{"compound": "MnAg2GeTe4", "space_group": "Pmn21", "method": "r²SCAN+rVV10", "electron DOS effective mass [m_e]": 1.1, "conduction band effective density of states Nc at 300 K [per cm³]": 2.8e+19, "gap to the next-higher conduction band in the same spin channel [eV]": 0.00, "effective mass of holes [m_e]": 0.66, "hole DOS effective mass [m_e]": 1.0, "effective valence band density of states (300 K) [per cm³]": 2.6e+19}
{"compound": "CaAlSiN3 (CASN)", "space_group": "P21", "method": "DFT-r2SCAN", "electron DOS effective mass [m_e]": 1.3, "conduction band effective density of states Nc at 300 K [per cm³]": 3.7e+19, "energy offset of the second conduction band from the first [eV]": 0.36, "effective mass of holes [m_e]": 2.1, "hole DOS effective mass [m_e]": 3.4, "effective valence band density of states (300 K) [per cm³]": 1.6e+20}
{"compound": "MnRb2GeCl6", "space_group": "Fm-3m", "method": "r²SCAN+U+rVV10", "electron DOS effective mass [m_e]": 1.2, "conduction band effective density of states Nc at 300 K [per cm³]": 3.2e+19, "gap to the next-higher conduction band in the same spin channel [eV]": 0.48, "effective mass of holes [m_e]": 1.1, "hole DOS effective mass [m_e]": 2.3, "effective valence band density of states (300 K) [per cm³]": 8.5e+19}
{"compound": "ZrSc2Na2Se6", "space_group": "C2/m", "method": "r²SCAN+rVV10", "electron DOS effective mass [m_e]": 1.8, "conduction band effective density of states Nc at 300 K [per cm³]": 5.8e+19, "energy offset of the second conduction band from the first [eV]": 0.21, "effective mass of holes [m_e]": 0.52, "hole DOS effective mass [m_e]": 1.2, "effective valence band density of states (300 K) [per cm³]": 3.4e+19}
{"compound": "NpZnSr2O6", "space_group": "C2/m", "method": "DFT-r2SCAN", "electron DOS effective mass [m_e]": 14, "conduction band effective density of states Nc at 300 K [per cm³]": 1.4e+21, "gap to the next-higher conduction band in the same spin channel [eV]": 0.00, "hole DOS effective mass [m_e]": 38, "effective valence band density of states (300 K) [per cm³]": 5.9e+21, "splitting between the top valence band and the next same-spin band [eV]": 0.18}
{"compound": "CeNa9Si4S12", "space_group": "C2", "method": "DFT-r2SCAN", "electron DOS effective mass [m_e]": 28, "conduction band effective density of states Nc at 300 K [per cm³]": 3.8e+21, "gap to the next-higher conduction band in the same spin channel [eV]": 0.00, "hole DOS effective mass [m_e]": 17, "effective valence band density of states (300 K) [per cm³]": 1.7e+21, "splitting between the top valence band and the next same-spin band [eV]": 0.90}
{"compound": "Sr7SiN6", "space_group": "Pbcn", "method": "DFT-r2SCAN", "electron DOS effective mass [m_e]": 0.37, "conduction band effective density of states Nc at 300 K [per cm³]": 5.6e+18, "energy offset of the second conduction band from the first [eV]": 0.56, "effective mass of holes [m_e]": 7.9, "hole DOS effective mass [m_e]": 12, "effective valence band density of states (300 K) [per cm³]": 9.8e+20}
{"compound": "PaIn3F8", "space_group": "Pm-3m", "method": "DFT-r2SCAN", "electron DOS effective mass [m_e]": 1.6, "conduction band effective density of states Nc at 300 K [per cm³]": 5e+19, "energy offset of the second conduction band from the first [eV]": 0.08, "effective mass of holes [m_e]": 6.7, "hole DOS effective mass [m_e]": 14, "effective valence band density of states (300 K) [per cm³]": 1.3e+21}
{"compound": "C8H10K2N2Zn", "space_group": "C2/c", "method": "r²SCAN+rVV10", "electron DOS effective mass [m_e]": 7.2, "conduction band effective density of states Nc at 300 K [per cm³]": 4.8e+20, "energy offset of the second conduction band from the first [eV]": 0.00, "effective mass of holes [m_e]": 4.2, "hole DOS effective mass [m_e]": 5.5, "effective valence band density of states (300 K) [per cm³]": 3.3e+20}
{"compound": "BaPd(PO4)2", "space_group": "R-3", "method": "DFT-r2SCAN", "electron DOS effective mass [m_e]": 20, "conduction band effective density of states Nc at 300 K [per cm³]": 2.3e+21, "energy offset of the second conduction band from the first [eV]": 0.00, "effective mass of holes [m_e]": 9.7, "hole DOS effective mass [m_e]": 23, "effective valence band density of states (300 K) [per cm³]": 2.7e+21}
{"compound": "MnAg2Na2Cl6", "space_group": "C2/m", "method": "r²SCAN+U+rVV10", "electron DOS effective mass [m_e]": 0.39, "conduction band effective density of states Nc at 300 K [per cm³]": 6.2e+18, "gap to the next-higher conduction band in the same spin channel [eV]": 0.92, "effective mass of holes [m_e]": 2.1, "hole DOS effective mass [m_e]": 2.7, "effective valence band density of states (300 K) [per cm³]": 1.1e+20}
{"compound": "PCl3", "space_group": "Pnma", "method": "r²SCAN+rVV10", "electron DOS effective mass [m_e]": 4.6, "conduction band effective density of states Nc at 300 K [per cm³]": 2.5e+20, "energy offset of the second conduction band from the first [eV]": 0.00, "effective mass of holes [m_e]": 2.0, "hole DOS effective mass [m_e]": 3.0, "effective valence band density of states (300 K) [per cm³]": 1.3e+20}
{"compound": "Ga3VO7", "space_group": "R3m", "method": "DFT-r2SCAN", "electron DOS effective mass [m_e]": 19, "conduction band effective density of states Nc at 300 K [per cm³]": 2.1e+21, "energy offset of the second conduction band from the first [eV]": 0.00, "effective mass of holes [m_e]": 2.5, "hole DOS effective mass [m_e]": 5.3, "effective valence band density of states (300 K) [per cm³]": 3.1e+20}
{"compound": "MnCaKCl5", "space_group": "C2/c", "method": "r²SCAN+U+rVV10", "electron DOS effective mass [m_e]": 0.62, "conduction band effective density of states Nc at 300 K [per cm³]": 1.2e+19, "gap to the next-higher conduction band in the same spin channel [eV]": 0.02, "exchange splitting between the conduction band minima of the two spin channels [eV]": 0.09, "effective mass of holes [m_e]": 3.0, "hole DOS effective mass [m_e]": 1.7}
{"compound": "ZrNF (zirconium nitride fluoride)", "space_group": "P21/c", "method": "DFT-r2SCAN", "electron DOS effective mass [m_e]": 1.9, "conduction band effective density of states Nc at 300 K [per cm³]": 6.8e+19, "energy offset of the second conduction band from the first [eV]": 0.18, "effective mass of holes [m_e]": 1.0, "hole DOS effective mass [m_e]": 6.2, "effective valence band density of states (300 K) [per cm³]": 3.8e+20}
{"compound": "CuScOSe", "space_group": "P2221", "method": "DFT-r2SCAN", "electron DOS effective mass [m_e]": 2.5, "conduction band effective density of states Nc at 300 K [per cm³]": 9.8e+19, "energy offset of the second conduction band from the first [eV]": 0.00, "effective mass of holes [m_e]": 1.2, "hole DOS effective mass [m_e]": 2.2, "effective valence band density of states (300 K) [per cm³]": 8.5e+19}
{"compound": "Tl2Ag2ZrSe4", "space_group": "C2/m", "method": "r²SCAN+rVV10", "electron DOS effective mass [m_e]": 0.66, "conduction band effective density of states Nc at 300 K [per cm³]": 1.3e+19, "energy offset of the second conduction band from the first [eV]": 0.85, "effective mass of holes [m_e]": 0.60, "hole DOS effective mass [m_e]": 0.82, "effective valence band density of states (300 K) [per cm³]": 1.9e+19}
{"compound": "C15H13NO5S", "space_group": "P-1", "method": "r²SCAN+rVV10", "electron DOS effective mass [m_e]": 6.1, "conduction band effective density of states Nc at 300 K [per cm³]": 3.8e+20, "energy offset of the second conduction band from the first [eV]": 0.18, "effective mass of holes [m_e]": 6.1, "hole DOS effective mass [m_e]": 6.9, "effective valence band density of states (300 K) [per cm³]": 4.6e+20}
{"compound": "Co2CaBaF8", "space_group": "P-1", "method": "r²SCAN+U", "electron DOS effective mass [m_e]": 15, "conduction band effective density of states Nc at 300 K [per cm³]": 1.4e+21, "gap to the next-higher conduction band in the same spin channel [eV]": 0.01, "hole DOS effective mass [m_e]": 43, "effective valence band density of states (300 K) [per cm³]": 7e+21, "splitting between the top valence band and the next same-spin band [eV]": 0.00}
{"compound": "BaGeRuO6", "space_group": "P312", "method": "DFT-r2SCAN", "electron DOS effective mass [m_e]": 5.7, "conduction band effective density of states Nc at 300 K [per cm³]": 3.4e+20, "gap to the next-higher conduction band in the same spin channel [eV]": 0.23, "effective mass of holes [m_e]": 5.2, "hole DOS effective mass [m_e]": 4.2, "effective valence band density of states (300 K) [per cm³]": 2.1e+20}
{"compound": "BaSrCa2Se4", "space_group": "P2/m", "method": "r²SCAN+rVV10", "electron DOS effective mass [m_e]": 0.63, "conduction band effective density of states Nc at 300 K [per cm³]": 1.3e+19, "energy offset of the second conduction band from the first [eV]": 0.06, "effective mass of holes [m_e]": 0.79, "hole DOS effective mass [m_e]": 0.87, "effective valence band density of states (300 K) [per cm³]": 2e+19}
{"compound": "NbMn2Sr3O9", "space_group": "P-3m1", "method": "r²SCAN+U", "electron DOS effective mass [m_e]": 2.6, "conduction band effective density of states Nc at 300 K [per cm³]": 1.1e+20, "gap to the next-higher conduction band in the same spin channel [eV]": 0.25, "effective mass of holes [m_e]": 0.46, "hole DOS effective mass [m_e]": 1.3, "effective valence band density of states (300 K) [per cm³]": 3.9e+19}
{"compound": "C10H11N3O5", "space_group": "P-1", "method": "r²SCAN+rVV10", "electron DOS effective mass [m_e]": 15, "conduction band effective density of states Nc at 300 K [per cm³]": 1.5e+21, "energy offset of the second conduction band from the first [eV]": 0.04, "effective mass of holes [m_e]": 5.1, "hole DOS effective mass [m_e]": 6.9, "effective valence band density of states (300 K) [per cm³]": 4.5e+20}
{"compound": "C26H22N4O4", "space_group": "P-1", "method": "r²SCAN+rVV10", "electron DOS effective mass [m_e]": 6.8, "conduction band effective density of states Nc at 300 K [per cm³]": 4.5e+20, "energy offset of the second conduction band from the first [eV]": 1.05, "effective mass of holes [m_e]": 0.89, "hole DOS effective mass [m_e]": 2.1, "effective valence band density of states (300 K) [per cm³]": 7.8e+19}
{"compound": "VNbGaO6", "space_group": "P42nm", "method": "r²SCAN+U", "electron DOS effective mass [m_e]": 6.2, "conduction band effective density of states Nc at 300 K [per cm³]": 3.9e+20, "gap to the next-higher conduction band in the same spin channel [eV]": 0.00, "effective mass of holes [m_e]": 15, "hole DOS effective mass [m_e]": 19, "effective valence band density of states (300 K) [per cm³]": 2.1e+21}
{"compound": "Ba2GdB2O6Cl", "space_group": "P21/m", "method": "DFT-r2SCAN", "electron DOS effective mass [m_e]": 1.5, "conduction band effective density of states Nc at 300 K [per cm³]": 4.8e+19, "gap to the next-higher conduction band in the same spin channel [eV]": 0.02, "effective mass of holes [m_e]": 3.9, "hole DOS effective mass [m_e]": 4.7, "effective valence band density of states (300 K) [per cm³]": 2.6e+20}
{"compound": "Li3Fe2TiO6", "space_group": "P-1", "method": "r²SCAN+U", "electron DOS effective mass [m_e]": 7.8, "conduction band effective density of states Nc at 300 K [per cm³]": 5.4e+20, "gap to the next-higher conduction band in the same spin channel [eV]": 0.00, "hole DOS effective mass [m_e]": 31, "effective valence band density of states (300 K) [per cm³]": 4.3e+21, "splitting between the top valence band and the next same-spin band [eV]": 0.68}
{"compound": "Dy2CdS4", "space_group": "Fd-3m", "method": "r²SCAN+rVV10", "electron DOS effective mass [m_e]": 0.26, "conduction band effective density of states Nc at 300 K [per cm³]": 3.3e+18, "energy offset of the second conduction band from the first [eV]": 1.11, "effective mass of holes [m_e]": 1.0, "hole DOS effective mass [m_e]": 2.6, "effective valence band density of states (300 K) [per cm³]": 1e+20}
{"compound": "Ca2YW2O12As", "space_group": "I41/a", "method": "DFT-r2SCAN", "electron DOS effective mass [m_e]": 2.6, "conduction band effective density of states Nc at 300 K [per cm³]": 1e+20, "energy offset of the second conduction band from the first [eV]": 0.00, "effective mass of holes [m_e]": 7.6, "hole DOS effective mass [m_e]": 11, "effective valence band density of states (300 K) [per cm³]": 8.8e+20}
{"compound": "FrRb2Ag3As2", "space_group": "R-3m", "method": "r²SCAN+rVV10", "electron DOS effective mass [m_e]": 0.30, "conduction band effective density of states Nc at 300 K [per cm³]": 4.2e+18, "energy offset of the second conduction band from the first [eV]": 0.68, "effective mass of holes [m_e]": 0.94, "hole DOS effective mass [m_e]": 2.8, "effective valence band density of states (300 K) [per cm³]": 1.2e+20}
{"compound": "LaAgOS", "space_group": "P4bm", "method": "DFT-r2SCAN", "electron DOS effective mass [m_e]": 0.43, "conduction band effective density of states Nc at 300 K [per cm³]": 7e+18, "energy offset of the second conduction band from the first [eV]": 0.66, "effective mass of holes [m_e]": 0.89, "hole DOS effective mass [m_e]": 1.8, "effective valence band density of states (300 K) [per cm³]": 5.9e+19}
{"compound": "Mn5KS8", "space_group": "P-1", "method": "DFT-r2SCAN", "electron DOS effective mass [m_e]": 1.8, "conduction band effective density of states Nc at 300 K [per cm³]": 5.9e+19, "gap to the next-higher conduction band in the same spin channel [eV]": 0.12, "effective mass of holes [m_e]": 2.0, "hole DOS effective mass [m_e]": 3.4, "effective valence band density of states (300 K) [per cm³]": 1.5e+20}